Simulation summary

According to LDA, W$_{3}$VN$_{5}$ (Cm) has a density of states N(E) averaged over approximately E$_{F}$ ± 0.2 eV of 0.458 states/eV per atom.
At the r2SCAN level, NiPtZr$_{2}$Si$_{4}$ (Pm) ((100) plane strained biaxially by +1.5%) shows a cell parameter a of 5.957 angstrom, a b-axis lattice constant of 3.101 angstrom, a c-axis lattice parameter of 6.985 angstrom, a density of 7.059 g/cm³, an average distance from each atom to its closest neighbor of 2.504 angstrom and a shortest Ni–neighbor distance in the first coordination shell of 2.377 angstrom.
According to PBEsol, GaIr$_{2}$Mn$_{2}$Ti$_{2}$Si (C222) (UUD spin structure) has a cell volume per atom of 12.9 Å^3/atom.
According to rVV10, C$_{28}$H$_{14}$S$_{2}$ (P$\bar{1}$) (remark: doubtful: the cell isn't fully relaxed) has a calculated smallest direct gap of 1.357 eV.
According to AM05, Zn8SSe2Te5 (Pmm2) has a calculated E$_{g}$ of 0.92 eV.
At the r2SCAN level, InAlW$_{2}$O$_{8}$ (Cm) shows an onset energy of strong light absorption (abs. coeff. 10/μm) of 3.038 eV, an optical constant n at 589 nm of 2.633, an extinction coefficient k at 589 nm of 0.038, an optical constant n at 193 nm of 1.764 and an extinction coefficient k at 193 nm of 0.775.
At the r2SCAN level, IrCoAl2 (P4/mmm) (+3% biaxial strain in the (001) plane, other dimensions held) shows an average distance from each atom to its closest neighbor of 2.557 angstrom, a shortest Co–neighbor distance in the first coordination shell of 2.534 angstrom and a d$_{max}$ from Co to its first coordination shell of 2.534 angstrom.
At the MS1 level, SnAu$_{6}$Sr$_{2}$ (Fm$\bar{3}$m) shows a ΔE$_{f}$ of -0.57 eV/atom.
According to vdW-DF3-opt2, PdIr$_{3}$Sc$_{2}$Si$_{4}$ (P$\bar{4}$m2) has a ΔE$_{f}$ of -0.89 eV/atom.
According to MS0, Ru$_{2}$MoNb$_{3}$ (P4/mmm) (under uniaxial strain of +0.75% in the [001] direction) has an energy relative to the unstrained structure of 0.678 meV/atom and a uniaxial stress σ (positive in tension) of 2.268 GPa.
At the r2SCAN level, Cd$_{3}$SnS$_{4}$ (Pm) shows a hole eff. mass (directional harmonic avg.) of 0.888 m_e and a median photon energy hν for optical transitions of 5.106 eV.
According to LDA, C$_{2}$H$_{6}$Hg (P2$_{1}$/c) has a calculated E$_{g}$ of 3.90 eV.